Calculated properties

otherwise H-saturated 3C-SiC(001)-2×1 slab, reaction NH3(g) → NH2* + H* (dissociative adsorption) at the two atoms of one dimer (bare Si and bare Si), surface supercell of 1.52 nm²
functional: r2SCAN+rVV10
N-Si distance at the transition state (a bond that the reaction forms): 1.84 Å
H-Si distance at the transition state (a bond that the reaction forms): 1.90 Å
N-H distance at the transition state (a bond that the reaction breaks): 1.39 Å
lower bound on the transition state's imaginary frequency: 1414 cm-1